Q: What does WC give for W on the Ta site in L12 Co3Ta (12.5% W doping)?
A: The density of states N(E) averaged over approximately EF ± 0.4 eV is 1.024 states/eV per atom.

Q: What does hybrid DFT (HSE06) give for In5Ag4 in C2/m, #12 (remark: doubtful: it includes the strain energy of another functional's geometry)?
A: The formation energy per atom is 0.01 eV/atom.

Task: estimate the DFT (PBEsol) result for InScSr in P4/nmm, #129.
Answer: density of states N(E) averaged over approximately EF ± 0.2 eV 0.698 states/eV per atom, Hill-averaged shear modulus GH 17.63 GPa, E_Hill 45.51 GPa, elastic constant C11 58.36 GPa, elastic constant C12 16.74 GPa and elastic constant C13 30.99 GPa

Q: What does DFT (r2SCAN) give for a thin (110)-oriented layer of FeTaZr2 (~9 Å thick, outermost Fe replaced by Ru)?
A: The density of states N(E) averaged over approximately EF ± 0.2 eV is 0.852 states/eV per atom.